Computed values

An In atom (bonded to 5 O and 1 H; to 6 O without the defect; 2.01 Å from the defect) at an O vacancy holding two H (charge 0; as two H on metals; the missing O was bonded to 3 In; nearest metals In at 2.0 Å, In at 2.1 Å, In at 2.3 Å, In at 2.8 Å and In at 3.3 Å) in amorphous ternary oxide containing indium and zinc in a mole ratio of 5 to 1 was studied in HSE06 on r2SCAN geometries (remark: such values missed their lab check, which had only other elements; a learned potential made the glass), where its ¹¹⁵In NQCC (C_Q) equals -151 MHz.